Relaxed structures from a DFT study of these cases:
- MoO2Cl2 adsorbed on a full inhibitor layer of hexanethiol (bound by HexSH → C6H13S* + ½ H2; 5.9 per nm²) on bare Mo(110)
- the reaction MoO2Cl2 → MoO2Cl2* (between the inhibitors) at a full inhibitor layer of hexanethiol (bound by HexSH → C6H13S* + ½ H2; 5.9 per nm²) on bare Mo(110)
- the reaction [C6H13S]* + MoO2Cl2 → Cl* + [C6H13S]MoO2Cl* at a full inhibitor layer of hexanethiol (bound by HexSH → C6H13S* + ½ H2; 5.9 per nm²) on bare Mo(110)
- MoO2Cl2 adsorbed on a full inhibitor layer of hexanethiol (bound by HexSH → C6H13S* + ½ H2; 5.9 per nm²), less one molecule per cell, on bare Mo(110)
- the reaction MoO2Cl2 → MoOCl2* + O* at a full inhibitor layer of hexanethiol (bound by HexSH → C6H13S* + ½ H2; 5.9 per nm²), less one molecule per cell, on bare Mo(110)
- the reaction MoO2Cl2 → MoO2Cl* + Cl* at a full inhibitor layer of hexanethiol (bound by HexSH → C6H13S* + ½ H2; 5.9 per nm²), less one molecule per cell, on bare Mo(110)
- the reaction MoO2Cl2 → MoO2Cl2* (between the inhibitors) at a full inhibitor layer of hexanethiol (bound by HexSH → C6H13S* + ½ H2; 5.9 per nm²), less one molecule per cell, on bare Mo(110)
- the reaction [C6H13S]* + MoO2Cl2 → Cl* + [C6H13S]MoO2Cl* at a full inhibitor layer of hexanethiol (bound by HexSH → C6H13S* + ½ H2; 5.9 per nm²), less one molecule per cell, on bare Mo(110)

They can include metastable forms and reference structures, such as a clean host or a free molecule. Learned potentials proposed many of the starting structures, and made any amorphous part.

A slab (C48Cl2H104Mo89O2S8), relaxed in r2SCAN+rVV10 with the first 44 atoms held:
253
Lattice="12.9631 0 0 -6.1003 11.8623 0 0 0 32.5" pbc="T T F"
Mo 6.482 0 6
Mo 9.15 0.539 6
Mo 11.819 1.078 6
Mo 1.525 1.618 6
Mo 4.194 2.157 6
Mo 6.863 2.696 6
Mo 9.532 3.235 6
Mo -0.762 3.774 6
Mo 1.906 4.314 6
Mo 4.575 4.853 6
Mo 7.244 5.392 6
Mo -3.05 5.931 6
Mo -0.381 6.47 6
Mo 2.288 7.01 6
Mo 4.957 7.549 6
Mo 7.625 8.088 6
Mo -2.669 8.627 6
Mo 0 9.166 6
Mo 2.669 9.706 6
Mo 5.338 10.245 6
Mo -4.957 10.784 6
Mo -2.288 11.323 6
Mo 0 0 8.223
Mo 2.669 0.539 8.223
Mo 5.338 1.078 8.223
Mo 8.007 1.618 8.223
Mo 10.676 2.157 8.223
Mo 0.381 2.696 8.223
Mo 3.05 3.235 8.223
Mo 5.719 3.774 8.223
Mo 8.388 4.314 8.223
Mo -1.906 4.853 8.223
Mo 0.763 5.392 8.223
Mo 3.431 5.931 8.223
Mo 6.1 6.47 8.223
Mo 8.769 7.01 8.223
Mo -1.525 7.549 8.223
Mo 1.144 8.088 8.223
Mo 3.813 8.627 8.223
Mo 6.482 9.166 8.223
Mo -3.813 9.706 8.223
Mo -1.144 10.245 8.223
Mo 1.525 10.784 8.223
Mo 4.194 11.323 8.223
Mo 11.804 1.103 10.432
Mo 4.218 2.126 10.432
Mo -0.733 3.746 10.434
Mo 4.558 4.863 10.443
Mo 7.267 5.377 10.438
Mo -3.039 5.932 10.444
Mo -0.393 6.49 10.427
Mo 2.311 6.991 10.421
Mo 7.605 8.114 10.43
Mo -2.646 8.613 10.429
Mo -0.01 9.165 10.45
Mo 2.658 9.719 10.448
Mo 5.354 10.238 10.449
Mo -2.31 11.331 10.438
Mo 6.493 0.007 10.496
Mo 9.147 0.526 10.454
Mo 1.549 1.611 10.469
Mo 6.876 2.712 10.471
Mo 9.508 3.233 10.495
Mo 1.917 4.303 10.456
Mo 4.955 7.553 10.463
Mo -4.975 10.784 10.455
Mo -1.857 4.869 12.549
Mo 12.935 0.015 12.585
Mo 5.254 1.043 12.594
Mo 10.693 2.158 12.647
Mo 3.057 3.203 12.624
Mo 5.712 3.753 12.581
Mo 0.782 5.418 12.558
Mo 6.119 6.49 12.56
Mo 8.744 7.075 12.56
Mo 1.151 8.071 12.551
Mo 3.8 8.64 12.573
Mo -3.822 9.698 12.56
Mo -1.172 10.271 12.609
Mo 4.188 11.35 12.596
Mo 2.673 0.558 12.659
Mo 0.346 2.7 12.712
Mo 8.452 4.406 12.735
Mo 1.481 10.761 12.72
Mo 7.999 1.615 12.768
Mo 3.468 5.951 12.756
Mo -1.522 7.55 12.752
Mo 6.46 9.167 12.757
S -2.98 6.008 14.322
S 7.136 3.216 14.396
S 2.089 4.521 14.364
S 4.844 7.352 14.4
S -0.133 8.937 14.362
S -5.092 10.618 14.361
S 2.791 11.822 14.486
S -1.108 2.798 14.699
H 11.556 0.569 15.653
H 4.712 2.804 15.792
H 2.62 9.926 15.905
H 4.697 5.642 16.034
C 11.808 1.545 16.075
H 1.737 2.953 16.066
C 1.962 4.02 16.143
C 9.999 5.706 16.136
H -0.054 7.382 16.127
C -0.127 8.473 16.149
C 2.707 10.988 16.146
H 5.645 1.383 16.188
C 6.771 3.208 16.206
H 10.047 4.618 16.213
C 4.8 6.725 16.157
C -4.97 10.593 16.213
H 7.886 5.978 16.317
H -0.035 4.748 16.398
H -2.248 8.597 16.404
H -4.033 10.076 16.43
H -0.148 1.501 16.501
C 5.496 2.432 16.465
H 6.668 4.259 16.486
H -2.024 6.119 16.51
H 2.739 7.223 16.473
H 5.873 10.324 16.458
H -4.862 11.641 16.505
H 9.799 2.012 16.636
H 2.963 4.131 16.565
H 5.787 6.938 16.574
H 0.8 8.869 16.568
H 3.689 11.164 16.592
H 0.626 11.278 16.578
H 7.641 2.79 16.719
H 6.817 8.863 16.693
H 8.821 7.362 16.848
C 8.796 6.266 16.857
C -1.341 8.944 16.915
C 6.804 9.941 16.892
H -1.385 10.04 16.913
C 0.908 4.743 16.956
C 3.694 7.311 17.007
C 1.596 11.485 17.044
H 7.768 0.711 17.144
C 10.797 2.051 17.093
H 1.203 5.784 17.118
H 3.876 8.38 17.158
H 11.003 3.111 17.279
H 3.016 1.893 17.562
C 5.042 2.537 17.916
H 4.11 0.597 17.99
H 0.418 2.999 18.107
H 4.784 3.58 18.147
C 3.851 1.638 18.226
H 3.371 5.545 18.2
H 10.572 0.278 18.324
C 0.731 4.033 18.297
H 8.736 4.642 18.261
C 8.77 5.739 18.287
H -1.283 7.317 18.321
C -1.293 8.414 18.344
H 1.597 9.762 18.348
C 10.784 1.346 18.443
C 3.62 6.601 18.358
C 6.841 10.224 18.392
C 1.668 10.853 18.433
H 6.867 11.309 18.535
H 5.87 2.288 18.59
H 6.666 5.954 18.673
H 4.727 9.972 18.739
H 1.702 3.959 18.8
H -1.255 4.728 18.765
H 9.716 5.997 18.78
H 4.612 6.604 18.822
H -3.392 8.58 18.772
H -0.344 8.709 18.807
H 7.781 9.85 18.813
H 11.782 1.404 18.894
H 8.764 1.907 18.939
H 1.63 7.256 18.876
H 2.655 11.05 18.867
H -0.396 11.175 18.956
C 7.618 6.255 19.13
H 7.627 7.353 19.128
H 5.683 8.561 19.146
C -0.267 4.685 19.244
C -2.439 8.886 19.222
C 5.677 9.657 19.192
H -2.454 9.984 19.248
C 2.626 7.208 19.338
H 1.32 1.247 19.369
C 9.765 1.975 19.389
H 0.026 5.725 19.431
C 0.596 11.364 19.386
H 6.782 0.59 19.478
H 9.979 3.047 19.478
H 2.913 8.244 19.551
C 3.405 1.745 19.676
H -3.774 11.725 19.788
H 3.221 2.796 19.922
C 2.164 0.925 19.988
H 4.23 1.438 20.325
H -0.635 2.898 20.374
H 2.256 5.389 20.425
C -0.369 3.942 20.572
H 7.582 4.652 20.561
C 7.676 5.744 20.564
C 2.547 6.422 20.642
H -2.342 7.244 20.598
C -2.352 8.339 20.64
C 5.721 10.115 20.646
H 9.555 0.279 20.687
H 0.606 9.651 20.683
H 5.724 11.21 20.667
C 9.727 1.356 20.779
C 0.67 10.741 20.774
H 1.866 1.035 21.032
H 0.616 3.91 21.047
H 8.663 5.971 20.982
H 10.589 4.605 21.078
H 5.606 6.079 21.074
H 3.547 6.36 21.083
H 8.509 8.521 21.097
H -1.394 8.632 21.082
H 6.674 9.809 21.089
H 3.606 9.879 21.057
H 10.712 1.463 21.25
H 7.673 1.927 21.211
H 0.59 7.146 21.232
H 1.653 10.948 21.21
H -1.409 11.085 21.297
C 6.597 6.341 21.448
C -1.38 4.553 21.53
H 6.668 7.43 21.48
H 4.582 8.495 21.537
C -3.493 8.81 21.526
C 4.568 9.586 21.485
H -3.491 9.898 21.63
C 8.662 1.975 21.674
C 1.59 7.024 21.659
C -0.411 11.256 21.712
O 5.291 3.479 21.787
H -1.092 5.568 21.812
H 5.797 0.468 21.88
H 8.875 3.028 21.87
H 1.932 8.009 21.986
O 2.555 3.352 22.371
H -1.463 3.968 22.448
H 6.664 5.971 22.471
H 1.502 6.389 22.542
H -3.435 8.379 22.527
H 4.606 9.968 22.506
H 8.6 1.465 22.638
H -0.368 10.766 22.686
Mo 4.117 3.51 23.013
Cl 4.251 5.464 24.179
Cl 4.522 1.839 24.503

A slab (C48H104Mo88S8), relaxed in r2SCAN+rVV10 with the first 44 atoms held:
248
Lattice="12.9631 0 0 -6.1003 11.8623 0 0 0 30" pbc="T T F"
Mo 6.482 0 6
Mo 9.15 0.539 6
Mo 11.819 1.078 6
Mo 1.525 1.618 6
Mo 4.194 2.157 6
Mo 6.863 2.696 6
Mo 9.532 3.235 6
Mo -0.762 3.774 6
Mo 1.906 4.314 6
Mo 4.575 4.853 6
Mo 7.244 5.392 6
Mo -3.05 5.931 6
Mo -0.381 6.47 6
Mo 2.288 7.01 6
Mo 4.957 7.549 6
Mo 7.625 8.088 6
Mo -2.669 8.627 6
Mo 0 9.166 6
Mo 2.669 9.706 6
Mo 5.338 10.245 6
Mo -4.957 10.784 6
Mo -2.288 11.323 6
Mo 0 0 8.223
Mo 2.669 0.539 8.223
Mo 5.338 1.078 8.223
Mo 8.007 1.618 8.223
Mo 10.676 2.157 8.223
Mo 0.381 2.696 8.223
Mo 3.05 3.235 8.223
Mo 5.719 3.774 8.223
Mo 8.388 4.314 8.223
Mo -1.906 4.853 8.223
Mo 0.763 5.392 8.223
Mo 3.431 5.931 8.223
Mo 6.1 6.47 8.223
Mo 8.769 7.01 8.223
Mo -1.525 7.549 8.223
Mo 1.144 8.088 8.223
Mo 3.813 8.627 8.223
Mo 6.482 9.166 8.223
Mo -3.813 9.706 8.223
Mo -1.144 10.245 8.223
Mo 1.525 10.784 8.223
Mo 4.194 11.323 8.223
Mo 9.151 0.522 10.442
Mo 11.803 1.102 10.431
Mo 4.215 2.125 10.437
Mo -0.733 3.748 10.434
Mo 4.553 4.866 10.445
Mo 7.264 5.374 10.438
Mo -3.044 5.929 10.442
Mo -0.387 6.489 10.434
Mo 2.31 6.996 10.428
Mo 7.604 8.11 10.434
Mo -2.647 8.609 10.427
Mo 5.357 10.237 10.449
Mo -2.305 11.33 10.448
Mo 6.484 0.002 10.483
Mo 1.551 1.614 10.47
Mo 6.878 2.706 10.472
Mo 9.509 3.236 10.484
Mo 1.917 4.306 10.461
Mo 4.953 7.554 10.468
Mo -0.009 9.165 10.458
Mo 2.66 9.717 10.451
Mo -4.971 10.787 10.45
Mo -1.869 4.87 12.537
Mo -3.821 9.678 12.541
Mo 12.918 0.013 12.568
Mo 5.25 1.05 12.603
Mo 10.682 2.15 12.637
Mo 3.045 3.2 12.631
Mo 5.701 3.764 12.582
Mo 0.78 5.42 12.566
Mo 6.111 6.493 12.564
Mo 8.74 7.065 12.566
Mo 1.144 8.09 12.574
Mo 3.796 8.644 12.578
Mo -1.147 10.269 12.617
Mo 4.185 11.353 12.611
Mo 2.665 0.542 12.685
Mo 7.998 1.627 12.688
Mo 0.338 2.707 12.711
Mo 8.44 4.391 12.746
Mo -1.533 7.536 12.745
Mo 1.502 10.795 12.697
Mo 3.463 5.951 12.773
Mo 6.475 9.183 12.75
S -3.014 5.948 14.328
S -4.879 10.825 14.33
S 7.111 3.13 14.381
S 2.092 4.506 14.384
S 4.854 7.358 14.413
S -0.198 8.85 14.403
S 2.809 11.777 14.551
S -1.118 2.758 14.704
H 11.616 0.496 15.599
H 2.536 9.682 15.715
H 4.764 2.636 15.911
C 11.851 1.468 16.042
H -0.175 7.118 16.011
H 1.946 2.864 16.065
H 10.074 4.445 16.117
C 9.998 5.534 16.124
H 4.956 5.673 16.083
C -0.2 8.203 16.143
C 2.716 10.7 16.071
H 5.709 1.2 16.229
C 6.852 3.019 16.204
C 2.081 3.946 16.162
C 4.926 6.763 16.185
C -4.673 10.823 16.169
H 7.885 5.765 16.338
H -3.678 10.408 16.347
H -0.097 1.44 16.45
H 1.426 0.009 16.477
C 5.587 2.248 16.524
H 3.087 4.135 16.545
H 0.042 4.496 16.516
H -2.027 5.937 16.511
H 2.826 7.021 16.543
H -2.308 8.374 16.488
H 6.22 10.334 16.465
H 3.719 10.745 16.507
H 7.746 2.557 16.631
H 6.782 4.051 16.555
H 5.888 7.107 16.573
H 0.753 8.516 16.577
H 7.312 8.967 16.612
H 0.669 11.037 16.603
H 9.844 1.852 16.658
C 8.792 5.999 16.907
C 7.198 10.03 16.858
C 1.005 4.557 17.037
H 8.802 7.088 17.03
C -1.372 8.651 16.988
C 1.662 11.184 17.046
C 10.848 1.899 17.099
C 3.775 7.222 17.056
H -1.376 9.745 17.071
H 7.875 0.402 17.196
H 1.215 5.617 17.211
H 3.832 8.306 17.197
H 11.029 2.954 17.338
H 3.171 1.792 17.838
C 5.244 2.353 18.006
H 8.847 4.213 18.081
H 10.698 0.047 18.21
H 4.247 0.452 18.174
H 0.684 2.76 18.171
H 5.043 3.405 18.255
C 8.776 5.293 18.259
H 3.67 5.442 18.269
H -1.275 6.924 18.268
H 1.647 9.402 18.26
C 10.884 1.11 18.401
C 4.052 1.503 18.424
C 0.929 3.812 18.369
C 3.804 6.522 18.416
C -1.292 8.016 18.374
C 7.242 10.251 18.364
C 1.747 10.484 18.398
H 6.647 5.314 18.547
H 6.118 2.068 18.607
H -5.803 11.326 18.558
H 5.17 9.773 18.726
H 11.892 1.168 18.832
H 1.923 3.802 18.836
H 9.681 5.561 18.82
H -0.332 8.282 18.834
H -4.74 9.954 18.752
H 2.749 10.637 18.82
H -1.079 4.379 18.905
H 4.799 6.642 18.861
H -3.384 8.129 18.873
H 8.864 1.554 18.997
H 1.767 6.987 18.961
H 6.271 8.442 19.022
H -0.3 10.798 18.981
C 7.552 5.556 19.119
C 6.156 9.527 19.144
C -2.419 8.401 19.32
C 9.876 1.638 19.416
C -0.079 4.379 19.359
H 7.483 6.624 19.365
C 2.768 7.028 19.41
H -2.438 9.492 19.445
C 0.702 10.961 19.398
H 6.897 0.183 19.537
H 10.049 2.711 19.566
H 0.158 5.428 19.569
H 2.961 8.085 19.625
H 1.655 1.062 19.805
C 3.743 1.626 19.91
H 7.696 3.672 20.122
H -3.36 11.58 20.138
H 3.55 2.68 20.151
C 2.56 0.776 20.347
H -0.337 2.545 20.444
C 7.577 4.726 20.396
H 4.635 1.347 20.484
H 2.549 5.188 20.496
H -2.233 6.645 20.537
H 0.724 9.181 20.59
C 6.187 9.888 20.624
H 3.695 11.716 20.608
C -0.117 3.595 20.667
H 5.438 4.599 20.692
C 2.774 6.239 20.714
C -2.289 7.73 20.681
C 0.802 10.262 20.746
H 6.072 10.973 20.722
C 9.923 0.93 20.764
H 8.468 4.99 20.979
H 7.178 9.654 21.027
H 0.882 3.601 21.119
H 3.786 6.247 21.13
H -1.336 8.023 21.137
H 4.117 9.427 21.079
H 10.921 1.054 21.201
H 10.824 4.138 21.23
H 8.572 7.744 21.206
H 1.798 10.432 21.171
H 7.869 1.343 21.325
C 6.331 4.888 21.251
H -1.265 10.574 21.329
H 2.356 0.877 21.415
H 0.782 6.811 21.354
H 5.229 8.094 21.372
C 5.119 9.18 21.442
H 6.204 5.927 21.567
C -3.433 8.061 21.627
C 8.874 1.437 21.744
C -1.135 4.128 21.665
C -0.26 10.712 21.739
C 1.799 6.771 21.753
H -3.493 9.137 21.81
H 9.033 2.492 21.979
H -0.897 5.151 21.964
H -0.149 11.772 21.983
H 2.071 7.784 22.061
H 6.377 4.271 22.151
H 5.167 9.454 22.498
H -1.172 3.515 22.568
H 1.781 6.143 22.646
H -3.315 7.565 22.593
H 8.897 0.878 22.682
H -0.202 10.149 22.673

A slab (C48Cl2H104Mo89O2S8), relaxed in r2SCAN+rVV10 with the first 44 atoms held:
253
Lattice="12.9631 0 0 -6.1003 11.8623 0 0 0 32.5" pbc="T T F"
Mo 6.482 0 6
Mo 9.15 0.539 6
Mo 11.819 1.078 6
Mo 1.525 1.618 6
Mo 4.194 2.157 6
Mo 6.863 2.696 6
Mo 9.532 3.235 6
Mo -0.762 3.774 6
Mo 1.906 4.314 6
Mo 4.575 4.853 6
Mo 7.244 5.392 6
Mo -3.05 5.931 6
Mo -0.381 6.47 6
Mo 2.288 7.01 6
Mo 4.957 7.549 6
Mo 7.625 8.088 6
Mo -2.669 8.627 6
Mo 0 9.166 6
Mo 2.669 9.706 6
Mo 5.338 10.245 6
Mo -4.957 10.784 6
Mo -2.288 11.323 6
Mo 0 0 8.223
Mo 2.669 0.539 8.223
Mo 5.338 1.078 8.223
Mo 8.007 1.618 8.223
Mo 10.676 2.157 8.223
Mo 0.381 2.696 8.223
Mo 3.05 3.235 8.223
Mo 5.719 3.774 8.223
Mo 8.388 4.314 8.223
Mo -1.906 4.853 8.223
Mo 0.763 5.392 8.223
Mo 3.431 5.931 8.223
Mo 6.1 6.47 8.223
Mo 8.769 7.01 8.223
Mo -1.525 7.549 8.223
Mo 1.144 8.088 8.223
Mo 3.813 8.627 8.223
Mo 6.482 9.166 8.223
Mo -3.813 9.706 8.223
Mo -1.144 10.245 8.223
Mo 1.525 10.784 8.223
Mo 4.194 11.323 8.223
Mo 11.809 1.096 10.422
Mo 1.545 1.62 10.427
Mo 4.199 2.131 10.445
Mo 6.869 2.71 10.448
Mo 9.545 3.245 10.446
Mo 7.259 5.372 10.412
Mo 9.913 5.925 10.443
Mo -0.401 6.48 10.443
Mo 4.952 7.54 10.436
Mo -2.677 8.636 10.423
Mo 2.662 9.722 10.396
Mo 5.36 10.223 10.425
Mo 9.154 0.545 10.451
Mo -0.729 3.765 10.461
Mo 1.915 4.32 10.498
Mo 4.555 4.843 10.489
Mo 2.274 6.989 10.506
Mo 7.626 8.113 10.47
Mo 0.009 9.184 10.467
Mo -4.977 10.769 10.468
Mo -2.273 11.313 10.489
Mo 0.397 11.83 10.46
Mo 6.118 6.409 12.545
Mo -1.529 7.572 12.534
Mo 4.191 11.348 12.536
Mo 2.588 0.523 12.626
Mo 8.136 1.69 12.571
Mo 0.304 2.675 12.616
Mo 8.346 4.283 12.639
Mo -1.952 4.864 12.606
Mo 8.798 7.029 12.595
Mo 1.161 8.191 12.607
Mo 3.723 8.67 12.556
Mo 6.853 11.825 12.593
Mo 5.472 1.165 12.656
Mo 10.721 2.162 12.703
Mo 3.065 3.171 12.688
Mo 5.79 3.768 12.671
Mo 0.667 5.441 12.737
Mo 6.382 9.083 12.742
Mo -1.215 10.328 12.678
Mo 3.525 5.971 12.757
Mo -3.884 9.679 12.804
Mo 1.522 10.81 12.763
O -0.088 11.41 14.026
O 2.884 1.623 14.267
S 4.993 7.596 14.297
S 2.31 4.681 14.378
S 9.487 5.534 14.39
S -0.072 7.155 14.447
S 9.062 0.102 14.485
S 7.44 10.424 14.472
Mo 4.209 0.257 14.734
S -0.976 2.961 14.682
S 5.431 2.493 14.838
Cl -2.327 9.671 14.833
H 7.744 2.769 15.375
H 11.729 0.761 15.644
H 2.899 9.903 15.699
H 0.336 9.054 15.84
H 2.13 2.932 15.936
C -0.874 1.709 16.047
C 6.881 2.445 15.965
C 3.157 10.916 16.026
C 2.376 3.987 16.075
C 5.346 7.757 16.098
C 0.363 7.982 16.057
C 9.752 5.137 16.168
H 6.339 7.314 16.209
H 4.233 10.947 16.228
H 7.017 1.404 16.25
H 0.186 1.607 16.293
H 9.495 4.082 16.256
H -2.13 5.233 16.303
H 1.395 7.695 16.272
H 5.415 8.833 16.272
C -5.36 10.703 16.32
H 3.43 4.044 16.357
H -4.73 11.597 16.357
H 6.598 10.981 16.647
H 0.443 4.681 16.665
H 6.416 4.35 16.842
H 4.26 6.041 16.791
H 3.345 7.546 16.829
H -3.803 9.313 16.771
H -1.615 7.826 16.854
H 10.224 2.223 16.958
H 7.917 5.884 17.003
H 9.242 7.039 17.031
C 4.334 7.111 17.011
H 1.287 11.286 17.036
C 1.461 4.658 17.069
Cl -1.696 11.787 17.149
C 11.285 2.198 17.235
C 6.663 3.335 17.18
H 1.768 5.697 17.233
C 8.995 5.982 17.166
C -0.59 7.617 17.176
H 7.565 8.737 17.224
C -4.757 9.621 17.194
C 2.363 11.352 17.237
H -0.532 6.543 17.383
H 8.681 0.539 17.47
H -1.396 3.236 17.451
H 4.629 2.827 17.645
H 7.624 3.41 17.706
C 5.599 2.837 18.149
H 1.119 2.878 18.23
H 2.458 9.446 18.229
H -0.381 9.48 18.212
H 11.091 0.357 18.346
H 5.797 1.789 18.384
C 1.49 3.898 18.391
C -0.289 8.412 18.441
C 2.719 10.49 18.442
C 11.448 1.38 18.509
C 4.744 7.328 18.463
C 9.359 5.527 18.578
H 5.73 6.874 18.623
H 4.878 8.4 18.643
C -4.522 10.146 18.62
H 3.807 10.501 18.587
H -4.21 11.195 18.571
H 2.529 3.785 18.723
H 9.229 4.441 18.652
H -2.535 5.709 18.743
H 0.752 8.24 18.743
H -0.451 1.293 18.767
H -3.661 9.618 19.045
H -0.361 4.682 19.166
H 5.734 4.704 19.212
H 6.371 10.481 19.195
H 3.541 5.724 19.253
H -2.247 8.076 19.264
H 9.623 2.08 19.405
C 5.533 3.652 19.44
H 2.808 7.312 19.397
C 0.683 4.571 19.491
C 3.761 6.773 19.481
H 1.059 5.59 19.648
H 7.497 5.937 19.573
H 8.624 7.281 19.6
C -1.205 8.065 19.606
C 7.273 9.993 19.587
H 0.96 10.895 19.622
C 10.687 2.011 19.671
C 8.558 6.189 19.689
H 7.024 8.93 19.691
C 2.049 10.932 19.735
H 11.027 3.046 19.802
H 8.396 0.122 19.931
H 4.518 3.621 19.855
H -1.005 7.039 19.941
H 7.484 2.98 20.069
H 5.824 1.078 20.448
H -1.308 10.034 20.447
C 6.496 3.149 20.515
H 0.313 2.804 20.652
C 0.724 3.808 20.807
C -1.045 9.022 20.778
H 2.139 9.047 20.752
H 10.46 0.241 20.857
C 4.292 6.884 20.904
H 3.575 10.017 20.934
C 2.48 10.075 20.918
H -5.269 11.656 20.886
C 10.827 1.264 20.987
H 5.214 6.297 20.979
C -5.354 10.565 20.962
H 1.768 3.66 21.104
H 9.02 4.667 21.129
C 9.032 5.761 21.072
H 4.579 7.923 21.099
H 0.011 9.058 21.059
H 11.888 1.171 21.243
C 5.997 1.871 21.18
H -2.886 6.062 21.192
H 6.637 3.92 21.28
H -4.358 10.212 21.252
H -1.081 4.675 21.629
H 5.05 2.055 21.694
H -2.934 8.565 21.734
H 3.031 5.368 21.802
H 5.604 10.538 21.797
H 6.708 1.491 21.916
H 9.016 2.03 21.902
C -0.038 4.517 21.917
H 2.376 7.002 21.911
C 3.299 6.416 21.956
C -1.876 8.64 21.993
C 6.608 10.189 22.044
C 10.082 1.941 22.129
H 0.397 5.499 22.121
H 7.164 5.997 22.151
C 8.198 6.344 22.203
H 8.177 7.435 22.151
H 6.555 9.104 22.165
H 10.465 2.949 22.301
C 1.981 10.58 22.263
H 0.893 10.68 22.27
H -1.568 7.669 22.392
H 2.4 11.563 22.487
H -0.031 3.946 22.847
H -1.782 9.376 22.795
H 3.703 6.512 22.965
H 6.878 10.619 23.01
H 10.181 1.383 23.063
H 2.262 9.904 23.074
H 8.595 6.066 23.181
